Calculated properties

Compound  Symmetry  Method  Energy of formation [eV per atom]
Zr4Ta4Se3S  I4mm  r²SCAN+D3(BJ)  -1.00